## Ca2Ru5Ga9 (space group I4/mmm)
r2SCAN results
real part of the relative permittivity at 633 nm: 8.7
dielectric loss factor ε″ at 633 nm wavelength: 22

## Sc2NiCuGa4 (space group Amm2)
r2SCAN results
ρλ product along the least favorable axis: 40.2 ×10⁻¹⁶ Ω m²

## GaGeBr (space group Cmcm)
HSE06 results
theoretical band-gap energy: 0.9 eV

## Mg<sub>6</sub>RhAu<sub>2</sub> (space group #164)
r2SCAN results
reflectance at a wavelength of 450 nm: 69 %
reflectance at a wavelength of 550 nm: 68 %
reflectance at a wavelength of 633 nm: 69 %
reflectance at a wavelength of 650 nm: 69 %

## Sr<sub>2</sub>GdNbO<sub>6</sub> (space group #14), 155Gd Mössbauer parameters
r2SCAN results
gadolinium isomer shift δ<sub>IS</sub> (rel. to source in SmPd<sub>3</sub> matrix): 0.44 mm/s
quadrupole coupling eQV_zz at the Gd site: 1.55 mm/s
Gd-site V<sub>zz</sub>: 3.53 ×10²¹ V/m²
quadrupole asymmetry parameter for gadolinium: 0.24

## ScAl<sub>2</sub>Si (space group #139)
r2SCAN results
unscreened plasma frequency: 5.67 eV
rms band velocity at the Fermi level: 8.77 ×10⁵ m/s
λ × ρ<sub>0</sub>: 14.0 ×10⁻¹⁶ Ω m²
min. plasma freq.: 5.53 eV
highest plasma frequency ω<sub>p</sub> in any direction: 5.74 eV
resistivity × MFP along the best axis: 13.6 ×10⁻¹⁶ Ω m²

## CsSbCl<sub>6</sub> (space group #15)
r2SCAN+rVV10 shifted to the HSE06 gap results
refractive index at 589 nm for light polarized along b: 1.86
index of refraction at 589 nm for light polarized 9° from the c-axis: 1.86
n(589 nm) nearly ⊥ bc: 1.87

## C<sub>12</sub>H<sub>11</sub>Br<sub>2</sub>NO<sub>4</sub> (space group #2)
r2SCAN+rVV10 results
theoretical smallest direct gap: 3.40 eV